Compound; Space group; System; Functional; Remark; Ionisation energy [eV]
HgZnS2; -; (11-20) film, about 8 Å thick (on the ordered crystal's own axes); DFT (PBEsol); -; 5.87
(100)-oriented Y3Sc2InN6 surface; C2/m; 10.0 Å film; DFT (PBEsol); -; 3.21
(100)-oriented K2TiF5 surface; Immm; 9.9 Å film; r2SCAN meta-GGA; -; 1.93
Sn3S5Se; -; Bi_{S} center (site 2 of 2) in a sheet, 1 in 20; HISS; doubtful; 6.14
(010)-oriented SrLaCuSe3 surface; P2_1/m; 10.3 Å film; SG4; -; 4.68
CdCN2; I-42d; (110) surface, 10.3 Å film; r2SCAN+D3(BJ); -; 6.14
(010)-oriented InBiS2 surface; C2/m; 7.4 Å film; DFT-LDA; -; 4.79
YScSb2; -; (001) film, about 8 Å thick ({110} on the underlying cubic axes), with As for the outermost Sb; DFT (PBEsol); -; 3.74
ordered Hf0.75Ti0.25SSe; -; freestanding sheet; DFT (PBEsol); -; 5.60
SrTcO3; -; slab cut parallel to the (110) plane, about 10 Å thick (on the ordered crystal's own axes), with Se for the outermost O; DFT-LDA; -; 4.60
Na2AgAuTe2; P-6m2; (11-20) surface, 4.7 Å film; HSE06 hybrid DFT; -; 4.82
(11-20)-oriented Sc2GeTe surface; R3m; 4.0 Å film; MS-B86bl; -; 3.88
SrGeN2; P21/c; (001) surface, 7.9 Å film; DFT (PBEsol); -; 3.38
Pb2Bi2S5; P-3m1; freestanding sheet, 1 layer; rev-vdW-DF2; -; 6.37
BaMoO4 (barium molybdate); P2_1/m; (100)-oriented surface, 13.8 Å film; r2SCAN meta-GGA; -; 6.37
CaPb2Te3; -; slab cut parallel to the (010) plane, about 10 Å thick, with Sr for the outermost Ca; r2SCAN meta-GGA; -; 4.40